Calculated properties

Formula; Symmetry; Case; Functional; Remark; Result
AlB3As4; Pmm2; -; rev-vdW-DF2; doubtful; electron effective mass 0.28 m_e
MgSnN2; R3m; at 5 GPa; DFT (PBE); -; lowest q = 0 optical phonon frequency ν_opt (minus sign if imaginary) 117.0 1/cm